Calculated properties

1. thermal atomic layer deposition of Mo5Si3 from Mo(C6H6)2 followed by Si3H8 on the Si-terminated Mo5Si3(110) surface, doses: 10 Pa for 2 s then 100 Pa for 10 s, with 5 s purges: a mean-field microkinetic model on optB88-vdW//rev-vdW-DF2 (worse than guessing on published processes) (remark: this model missed its lab check; the model has no sink for the precursor's carbon, so any that stays limits growth; no growth of Mo5Si3, with solid SiC favoured; that may be false, as this functional puts deposition too far uphill; the lack of growth may be false, as a ligand can't leave in the model) net growth per cycle (GPC) of Mo at 200 °C 0.00 atoms/nm², net growth per cycle (GPC) of Si at 200 °C 0.00 atoms/nm²
2. thermal MoSi2 ALD on Si-terminated hexagonal MoSi2(10-11) using a MoCl5/SiH2I2 pulse sequence, doses: 10 Pa for 2 s then 100 Pa for 10 s, with 5 s purges: a mean-field microkinetic model on rev-vdW-DF2 (worse than guessing on published processes) (remark: this model missed its lab check; some by-products' volatility is assumed; saturation is unsure, as dense layers rebuild the surface; etching; that may be false, as this functional puts deposition too far uphill; the amount may depend on the film's assumed reach) net growth per cycle (GPC) of Mo at 400 °C -5.0 atoms/nm², net growth per cycle (GPC) of Si at 400 °C -10 atoms/nm²